the gas-phase ligand exchange InH(CH3)2 + SiH4 → InH2(CH3) + SiH3CH3 by ωB97X-D3(BJ) => activation entropy at 298 K and 1 bar (from separated reactants, singlet path) -152.0 J/(mol K), zero-point contribution to the activation enthalpy (from separated reactants, singlet path) 10.1 kJ/mol